Simulation summary

1. LiSr<sub>2</sub>AsO (#123): PBEsol E<sub>form</sub> -1.71 eV atom⁻¹